Tl3(SeH)4 (P-1) by r²SCAN+rVV10 → minimum hydrogen–selenium bond distance d_min 1.47 Å, minimum thallium–selenium bond distance d_min 2.90 Å
Sr4AsS2Cl (I4/mmm) by DFT-HSE06 → theoretical smallest direct gap 1.88 eV, theoretical SOC-corrected band gap 1.81 eV
ZrPtSi3 (P2/m) by DFT-r2SCAN → 11 component of the elastic stiffness tensor in Voigt notation 239 GPa, 12 component of the elastic stiffness tensor in Voigt notation 98.3 GPa, 13 component of the elastic stiffness tensor in Voigt notation 128 GPa, 22 component of the elastic stiffness tensor in Voigt notation 207 GPa, 23 component of the elastic stiffness tensor in Voigt notation 117 GPa, 33 component of the elastic stiffness tensor in Voigt notation 297 GPa
Y2AgZn3Al4 (P-4m2) by DFT-r2SCAN → Al 3p electron count per atom (filled states) 2.8, barycentre of the filled part of the Al 3p band referenced to the Fermi energy -2.99 eV
Bi2Cu2ThO4Te2 (I4/mmm) by DFT-r2SCAN → V/N 18.2 Å³/atom
Tl3PmDy2S6 (C2/m) by DFT-HSE06 (remark: 4f levels left out) → theoretical smallest direct gap 2.56 eV, theoretical SOC-corrected band gap 2.07 eV, theoretical min. direct gap (incl. SOC) 2.38 eV
Sr2Pt3Al5 (Cmc21) by DFT-r2SCAN → mean atoms-in-molecules (AIM) charge on Sr 1.30 e, mean atoms-in-molecules (AIM) charge on Pt -3.23 e, mean atoms-in-molecules (AIM) charge on Al 1.42 e
Ti2Cr3Co (R-3m) by DFT-r2SCAN → average on-site plus induced spin moment μs per Cr 0.88 μ_B, average on-site plus induced spin moment μs per Co 0.82 μ_B